Simulation summary

[LDA] monoclinic FeAuSb4 [P21/c]: DOS within ~0.4 eV of EF = 0.617 states/eV per atom
[HSE] triclinic VHf2NbC4 [P-1]: DOS within ~0.4 eV of EF = 0.308 states/eV per atom
[GGA-PBEsol] monoclinic Zr5NbC6 [C2/m]: DOS within ~0.4 eV of EF = 0.209 states/eV per atom, Voigt–Reuss–Hill shear modulus = 185.8 GPa, E_Hill = 446.9 GPa, Poisson's ratio (Voigt–Reuss–Hill average) = 0.203, isotropic aggregate VP = 8.477 km/s, transverse acoustic velocity vT in polycrystalline form = 5.176 km/s
[HSE12] rhombohedral Al9Ni4Pt2 [R3]: DOS within ~0.4 eV of EF = 0.183 states/eV per atom, excess enthalpy over a mechanical mixture of P-3m1 Al3Ni2 and P-3m1 Al3Pt2 = 11.72 meV per atom
[GGA-PBEsol] tetragonal ScTiNi4Al2 [P4/mmm], Ta on the Ti site (Ta_Ti), substitution level 1/4: DOS within ~0.4 eV of EF = 0.668 states/eV per atom
[r²SCAN] tetragonal Cr2InS4 [I41/amd], Cu on the Cr site (Cu_Cr), substitution level 1/8: DOS within ~0.4 eV of EF = 0.298 states/eV per atom, near-EF spin polarization = 70.25 %, net spin magnetic moment per cell = 22.25 μB, largest on-site spin moment = 3.166 μB
[MS-B86bl] triclinic Nb2Mo2O9N [P1], short dopant–dopant distance: DOS within ~0.4 eV of EF = 0.195 states/eV per atom
[GGA-PBEsol] trigonal Ga2Al6N7P [P3m1], Mg on the Al site (Mg_Al) (site 6 of 6), substitution level 1/18: DOS within ~0.4 eV of EF = 0.024 states/eV per atom
[BEEF-vdW] tetragonal ScNb2Al [P4/mmm], Ti on the Sc site (Ti_Sc), substitution level 1/8: DOS within ~0.4 eV of EF = 0.904 states/eV per atom
[HSE12s] monoclinic ordered Zr0.75Ti0.25N [C2/m], O on the N site (O_N) (next to 2 Ti and 4 Zr), 25% O doping: DOS within ~0.4 eV of EF = 0.321 states/eV per atom
[rev-vdW-DF2] La2Pd2Pb [P4/mbm], Sn substituting for Pb, 1 in 6: DOS within ~0.4 eV of EF = 0.611 states/eV per atom
[GGA-PBEsol] Nb4MoSi3 [C2/c], neutral Nb-on-Mo antisite, 32-atom cell: DOS within ~0.4 eV of EF = 0.574 states/eV per atom
[HSE] monoclinic MoAl4 [Cm] (remark: doubtful: the cell isn't fully relaxed): DOS within ~0.4 eV of EF = 0.253 states/eV per atom
[BEEF-vdW] monoclinic TiSn2PtSe8 [P2/m], neutral Pt-on-Se antisite (Pt_Se) (next to 2 Sn and 1 Ti), 24-atom supercell: DOS within ~0.4 eV of EF = 0.235 states/eV per atom
[r²SCAN] tetragonal MnN [I4/mmm], Li on the Mn site (Li_Mn), substitution level 1/16: DOS within ~0.4 eV of EF = 0.272 states/eV per atom, near-EF spin polarization = 1.55 %, net spin magnetic moment per cell = 4.178 μB, largest on-site spin moment = 3.423 μB
[r²SCAN+rVV10] trigonal Hf2TaS2Se4 [P3m1]: DOS within ~0.4 eV of EF = 0.268 states/eV per atom
[MS0] tetragonal Rh2WO6 [P42/mnm], Cr on the W site (Cr_W), substitution level 1/4: DOS within ~0.4 eV of EF = 0.205 states/eV per atom, net spin magnetic moment per cell = 0.000 μB, largest on-site spin moment = 2.296 μB
[optB88-vdW] monoclinic Zr2Nb2WC5 [Cm], Lu on the Zr site (Lu_Zr) (site 2 of 2), substitution level 1/6: DOS within ~0.4 eV of EF = 0.317 states/eV per atom
[r²SCAN] Ti4GaN2 [Cmcm], Al substituting for Ga, 1 in 6: DOS within ~0.4 eV of EF = 0.450 states/eV per atom
[r²SCAN] hexagonal Ti2SnN [P63/mmc], neutral N vacancy defect (Vac_N), 32-atom supercell: DOS within ~0.4 eV of EF = 0.649 states/eV per atom
[OFR2] hexagonal ScPt2Sn [P63/mmc], Zn on the Sn site (Zn_Sn), substitution level 1/8: DOS within ~0.4 eV of EF = 0.456 states/eV per atom
[HSE] monoclinic Rh8Pt3 [C2/m], Au on the Rh site (Au_Rh) (site 1 of 4), substitution level 1/24: DOS within ~0.4 eV of EF = 1.044 states/eV per atom
[HSE] monoclinic Ag5Cu6Al [Cm], neutral Ag vacancy defect (Vac_Ag) (next to 7 Ag and 6 Cu), 36-atom supercell: DOS within ~0.4 eV of EF = 0.223 states/eV per atom
[LDA] NaCl-type InP, Ge on the P site (Ge_P), substitution level 1/16: DOS within ~0.4 eV of EF = 0.513 states/eV per atom